formula & space group & system & method & remark & result \\
\hline
monoclinic trivanadium pentoxide(0 0 1) & P2/c & - & r2SCAN meta-GGA & - & surface energy 1.19 J/m2 \\
tetragonal Zr$_2$Zn$_2$Al & I4/mmm & - & r2SCAN meta-GGA & - & formation energy -0.36 eV/atom \\
hexagonal Ni$_2$SbTe & P-6m2 & - & r2SCAN meta-GGA & - & calculated band gap 0.00 eV \\
orthorhombic NiPt$_2$ & Pnma & - & r2SCAN meta-GGA & - & net magnetic moment 0.54 μB/atom \\
orthorhombic PtGeS & Pca2$_1$ & - & r2SCAN+rVV10 & - & net magnetic moment 0.00 μB/atom \\
tetragonal Ca$_5$Ac$_2$(1 0 7) & I4/mmm & - & r2SCAN meta-GGA & - & work function 3.01 eV \\
CaF2-type uranium dinitride & - & - & r2SCAN meta-GGA & - & bulk modulus 270 GPa \\
Zr2S & Pnnm & - & r2SCAN meta-GGA & - & volume 18.7 Å³/atom \\
HfTi5N5 & Cm & - & r2SCAN meta-GGA & - & net magnetic moment 0.00 μB/atom \\
Ba3Ti4O9 & R-3m & - & HSE06 hybrid DFT & - & largest atomic moment 0.65 μB; magnetisation 0.00 T; lead of parallel spins over the best other order -6 meV per magnetic atom \\
Y2Ru2O7 & Fd-3m & u: 5.2, double counting: following, bands: pbesol, kelvin: 600 & PBEsol+DMFT at 600 K with U = 5.2 eV, paramagnetic & - & paramagnet's gap by DMFT 0.0 eV; paramagnet's largest lasting local moment along one axis by DMFT 1.69 μB; largest instantaneous local moment along one axis by DMFT 2.08 μB \\
cubic K3Sb & Fm-3m & - & r2SCAN+rVV10 & - & bulk modulus 16 GPa \\
tetragonal CsMgAs & P4/nmm & - & HSE06 hybrid DFT & - & calculated least direct gap 1.88 eV \\
tetragonal NaGaSe$_2$ & I4/mcm & - & r2SCAN+rVV10 & - & formation energy -1.00 eV/atom \\
rock-salt calcium polonide & - & - & r2SCAN+rVV10 & - & relative energy of the zinc-blende form 320 meV per atom \\
orthorhombic Ag$_3$PSe$_4$ & Pmn2$_1$ & - & derived from DFT (r2SCAN) & - & band gap of the r2SCAN run from which G0W0 starts 0.84 eV \\
rhombohedral ThNbC$_2$ & R-3m & - & r2SCAN meta-GGA & - & calculated band gap 0.00 eV \\
α-SrCN2 & Pnma & - & AFQMC on cohesion (with the RPA's size correction) & - & cohesive energy by AFQMC 5.64 eV per atom; share of the cohesive energy that comes from correlation 37 % \\
cubic aluminium monotelluride & Fm-3m & - & vdW-DF-cx & - & volume 24.6 Å³/atom \\
monoclinic Rb$_3$Hg$_4$Bi$_2$(1 1 1) & C2/m & - & r2SCAN+rVV10 & - & work function 3.15 eV \\
orthorhombic BaNd$_2$NiO$_5$ & Immm & - & derived from the RPA on the spins' coupling (on r2SCAN+U's orbitals) & - & lead of the best antiparallel order over parallel spins by the RPA 52 meV per magnetic atom \\
HgPtTeO6 & P-31c & - & r2SCAN+rVV10 & - & density 8.91 g/cm³; energy above competing phases -21 meV/atom; cohesive energy 3.78 eV/atom \\
tetragonal Cs$_2$CaBr$_4$ & I4/mmm & - & r2SCAN+rVV10 & - & density 3.68 g/cm³; energy above competing phases 8 meV/atom; cohesive energy 3.58 eV/atom \\
hexagonal TmMn$_6$InSn$_5$ & P-6m2 & - & r2SCAN meta-GGA & 4f moments left out & net magnetic moment 0.00 μB/atom \\